Computed values

Calculations on the Xe–Ir pair (neutral atoms, isolated) (lowest electronic state found, head-on collision, by centre-of-mass energy) with scalar-relativistic r²SCAN (remark: not checked against measurements) yield a r<sub>min</sub>(E = 300 eV) of 1.025 Å, a r<sub>min</sub>(E = 1000 eV) of 0.768 Å and a r<sub>min</sub>(E = 3000 eV) of 0.565 Å.

Calculations on SiCl<sub>2</sub>F<sub>2</sub>(ads) → SiCl<sub>2</sub>F(ads) + F(ads) on Si-terminated tetragonal WSi<sub>2</sub>(112) with RPBE//rev-vdW-DF2 (remark: the reactant is unbound in this method, so this means little) yield a reaction barrier measured from the adsorbed reactant of 1.44 eV.